DFT results

hydroxylated monoclinic HfO₂(-111) surface (2.3 terminal OH/nm², 2.3 bridging OH/nm²), surface O atom (bonded to 3 Hf, and to Ni of the adsorbate; 1.2 Å below the adsorbate-free surface's top heavy atom) beside the adsorbed product of the step Ni(CO)4 → Ni(CO)3* + CO, surface coverage 0.76 nm⁻²
functional: PBEsol ΔSCF on r²SCAN+rVV10 geometries
remark: its lab check passed, but had no case like this; the product may have lower forms
core-level O 1s binding energy (from the vacuum level of the adsorbate-free surface, calibrated to one measured line): 535.72 eV
core-level O 1s binding-energy shift (relative to the substrate's own line): 0.38 eV

hydroxylated monoclinic ZrO2(-111), with 4.5 bridging OH per nm², surface O atom (bonded to H and 2 Zr, and to Hf of the adsorbate; 0.2 Å below the adsorbate-free surface's top heavy atom) beside the adsorbed product of the step O-H* + O-HfCl3* → (O)2HfCl2* + HCl (earlier: HfCl4 binds at O-H and loses Cl as HCl), coverage 0.75 per nm²
functional: PBEsol ΔSCF on r²SCAN+rVV10 geometries
remark: its lab check passed, but had no case like this; the product may have lower forms
core-level O 1s binding energy (from the vacuum level of the adsorbate-free surface, calibrated to one measured line): 536.16 eV
core-level O 1s binding-energy shift (relative to the substrate's own line): 1.33 eV

GaAs(110) slab with each top Ga terminated by a single OH and each top As by a single H, surface O atom (bonded to Ga, and to Al of the adsorbate; 0.1 Å below the adsorbate-free surface's top heavy atom) beside the adsorbed product of the step O-H* + AlMe3 → O-AlMe2* + CH4, surface coverage 0.74 nm⁻²
functional: r²SCAN ΔSCF on r²SCAN+rVV10 geometries
remark: its lab check passed, but had no case like this; the surface is metastable, as it has a lower form; the product may have lower forms
core-level O 1s binding energy (from the vacuum level of the adsorbate-free surface, calibrated to one measured line): 533.88 eV

Si(100)-(2×1), with one H on each dimer atom, O atom (in Cl2OV; bonded to V) of the adsorbed product of the step Si-H* + VOCl3 → Si-VOCl2* + HCl, coverage 0.85 per nm²
functional: PBEsol ΔSCF on r²SCAN+rVV10 geometries
remark: its lab check passed, but had no case like this; the product may have lower forms; less sure, as electrons probably drifted into a level that the hole pulls down
core-level O 1s binding energy (from the vacuum level of the adsorbate-free surface, calibrated to one measured line): 535.43 eV

Pt(111) surface with a 1/4 ML (2×2) oxygen overlayer in fcc hollow sites, surface O atom (bonded to 3 Pt, and to Si of the adsorbate; 0.2 Å above the adsorbate-free surface's top heavy atom) beside reacted SiMe3Cl (split into C3H9Si (on O) and Cl (on Pt)), surface coverage 0.94 nm⁻²
functional: r²SCAN ΔSCF on r²SCAN+rVV10 geometries
remark: its lab check passed, but had no case like this; other products may be lower
core-level O 1s binding energy (from the Fermi level, calibrated to one measured line): 530.34 eV

clean Cu₂O(111), surface O atom (bonded to H and 3 Cu; donating an H bond to O; 0.4 Å below the adsorbate-free surface's top heavy atom) beside reacted 2,2,6,6-tetramethyl-3,5-heptanedione (enol) (split into C11H19O2 (on Cu) and H (on O)), surface coverage 0.81 nm⁻²
functional: r²SCAN ΔSCF on r²SCAN+rVV10 geometries
remark: its lab check passed, but had no case like this; another termination may be more stable; the surface is metastable, as it has a lower form; includes a rearrangement of the slab; other products may be lower
core-level O 1s binding energy (from the vacuum level of the adsorbate-free surface, calibrated to one measured line): 537.65 eV
core-level O 1s binding-energy shift (relative to the substrate's own line): 1.92 eV
initial-state part of the O 1s shift (relative to the substrate's own line): 0.84 eV
final-state (screening) part of the O 1s shift (relative to the substrate's own line): 1.08 eV

hydroxylated wurtzite ZnO(0001), with 5.6 bridging OH per nm², O atom (bonded to 2 H, and to Zn of the surface; donating 2 H bonds to O) of intact adsorbed H2O, coverage 0.92 per nm²
functional: PBEsol ΔSCF on r²SCAN+rVV10 geometries
remark: the slab has an unscreened polarization field; the slab's own field lowers the top's lines by roughly 0.2 eV against the substrate's; a bond of the surface opens
core-level O 1s binding energy (from the vacuum level of the adsorbate-free surface, calibrated to one measured line): 535.38 eV
core-level O 1s binding-energy shift (relative to the substrate's own line): 1.85 eV

Ti₃AlC(001)/m-HfO₂(001)/Ti₃AlC(001) stack, O atom (bonded to 1 Ti at 1.99 Å and 2 Hf at 2.00 to 2.21 Å; 3.2 Å from the defect's centre; 1.9 Å into the monoclinic HfO2(001) from the electrode's outer plane) at C on O's site (1.5 Å outside the electrode's outer plane) in a stack
functional: r²SCAN ΔSCF
remark: atoms' shifts narrowly missed their lab check; one small model of the interface; atoms move off their sites; the stack's own moments are left out; the oxide's binding energies are probably too high
core-level O 1s binding energy (from the Fermi level, calibrated to one measured line): 530.63 eV

buckled-dimer Si₀.₅Ge₀.₅(100)p(2×2) surface without adsorbates, O atom (bonded to 2 Si of the surface; one of 3 alike) of reacted O3 (split into 3 × O (on Si)), surface coverage 0.82 nm⁻²
functional: HSE06 ΔSCF on r²SCAN+rVV10 geometries
remark: one random arrangement of the alloy; other products may be lower
core-level O 1s binding energy (from the vacuum level of the adsorbate-free surface, calibrated to one measured line): 535.94 eV

clean Cu(100) surface, O atom (bonded to H and O, and to Cu of the surface; one of 2 alike) of intact adsorbed H2O2, surface coverage 0.99 nm⁻²
functional: RPBE ΔSCF on r²SCAN+rVV10 geometries
remark: at best metastable, as a reacted form is lower
core-level O 1s binding energy (from the Fermi level, calibrated to one measured line): 532.21 eV

hydroxylated α-Al₂O₃ (0001) facet with bridge-bonded OH at a surface concentration of 15.3/nm², O atom (in a molecule with no bond to the surface; bonded to C; accepting 2 H bonds from O) of intact adsorbed tBuCOOH, surface coverage 0.73 nm⁻²
functional: r²SCAN ΔSCF on r²SCAN+rVV10 geometries
core-level O 1s binding energy (from the vacuum level of the adsorbate-free surface, calibrated to one measured line): 536.38 eV
core-level O 1s binding-energy shift (relative to the substrate's own line): 2.14 eV
initial-state part of the O 1s shift (relative to the substrate's own line): 1.55 eV
final-state (screening) part of the O 1s shift (relative to the substrate's own line): 0.59 eV

hydroxylated α-cristobalite SiO₂(101) (single silanols, 4.9 OH/nm²), surface O atom (bonded to Si, and to Si of the adsorbate; 0.3 Å below the adsorbate-free surface's top heavy atom) beside the adsorbed product of the step O-SiH3* + N2H4 → O-SiH2(NHNH2)* + H2 (earlier: SiH3(NiPr2) binds at O-H and loses NiPr2 as HNiPr2), surface coverage 0.61 nm⁻²
functional: PBEsol ΔSCF on r²SCAN+rVV10 geometries
remark: its lab check passed, but had no case like this; the product may have lower forms
core-level O 1s binding energy (from the vacuum level of the adsorbate-free surface, calibrated to one measured line): 537.81 eV
core-level O 1s binding-energy shift (relative to the substrate's own line): -0.13 eV

amorphous Ta₂O₅ with a surface OH density of 4.7 nm⁻², surface O atom (bonded to H and Ta, and to Hf of the adsorbate; level with the adsorbate-free surface's top heavy atom) beside the adsorbed product of the step O-H* + O-Hf(NMe2)3* → (O)2Hf(NMe2)2* + HNMe2 (earlier: Hf(NMe2)4 binds at O-H and loses NMe2 as HNMe2), surface coverage 0.79 nm⁻²
functional: PBEsol ΔSCF on r²SCAN+rVV10 geometries
remark: its lab check passed, but had no case like this; one small patch, and a learned potential made the glass; the surface is metastable, as it has a lower form; the product may have lower forms
core-level O 1s binding energy (from the vacuum level of the adsorbate-free surface, calibrated to one measured line): 537.25 eV
core-level O 1s binding-energy shift (relative to the substrate's own line): 1.90 eV

diamond(111) with a full monolayer of H, one on each top C, O atom (in ClMoO2; bonded to Mo; one of 2 alike) of the adsorbed product of the step C-H* + MoO2Cl2 → C-MoO2Cl* + HCl, surface coverage 1.14 nm⁻²
functional: r²SCAN ΔSCF on r²SCAN+rVV10 geometries
remark: its lab check passed, but had no case like this; the product may have lower forms; less sure, as electrons probably drifted into a level that the hole pulls down
core-level O 1s binding energy (from the vacuum level of the adsorbate-free surface, calibrated to one measured line): 534.96 eV

AlN(10-10) slab with each top Al terminated by a single OH and each top N by a single H, surface O atom (bonded to Al, and to In of the adsorbate; accepting an H bond from N, accepting an H bond from O; level with the adsorbate-free surface's top heavy atom) beside the adsorbed product of the step O-H* + InMe3 → O-InMe2* + CH4, surface coverage 1.08 nm⁻²
functional: PBEsol ΔSCF on r²SCAN+rVV10 geometries
remark: its lab check passed, but had no case like this; the surface is metastable, as it has a lower form; the product may have lower forms
core-level O 1s binding energy (from the vacuum level of the adsorbate-free surface, calibrated to one measured line): 534.19 eV

hydroxylated (0001) slab of hexagonal La₂O₃ (OH coverage: 10.0 nm⁻²), surface O atom (bonded to H and 2 La, and to Zr of the adsorbate; donating an H bond to O; 0.1 Å above the adsorbate-free surface's top heavy atom) beside the adsorbed product of the step O-H* + Zr(NEtMe)4 → O-Zr(NEtMe)3* + HNEtMe, surface coverage 0.83 nm⁻²
functional: r²SCAN ΔSCF on r²SCAN+rVV10 geometries
remark: its lab check passed, but had no case like this; one of several forms of this termination; the surface is metastable, as it has a lower form; the product may have lower forms; a little less sure, as it converged slowly
core-level O 1s binding energy (from the vacuum level of the adsorbate-free surface, calibrated to one measured line): 534.64 eV